Computed values

According to r2SCAN, hexagonal Gd3Mg3CuAl2 [P-62m] has a calculated E_g of 0.00 eV. According to HSE06, orthorhombic LiCaN [Pnma] has a calculated E_g of 2.40 eV. At the HSE06 level, monoclinic K3Tl2CaO6 [C2/m] shows a calculated E_g of 0.57 eV. According to HSE06, monoclinic Na2Mn2S3 [C2/c] has a calculated E_g of 3.47 eV. At the r²SCAN+U level, cubic Cu3MgCr4O12 [Im-3] shows a calculated E_g of 0.00 eV. At the HSE06 level, monoclinic K2PaNpS4 [P2/m] shows a calculated E_g of 0.00 eV. According to r2SCAN, orthorhombic NaGaOS [Pmc21] has a calculated E_g of 3.35 eV. At the r2SCAN level, tetragonal Zr2IrAl8 [P4/mmm] shows a calculated E_g of 0.00 eV. At the HSE06 level, triclinic C9H10N4O4 [P-1] shows a calculated E_g of 2.65 eV. At the HSE06 level, K6PbF8 [R-3] shows a calculated E_g of 6.45 eV. According to HSE06, monoclinic Cu2Cr2O7 (cuprous dichromate) [C2/c] has a calculated E_g of 1.38 eV. According to r2SCAN, rhombohedral Ag3TiF7 [R3m] has a calculated E_g of 1.96 eV.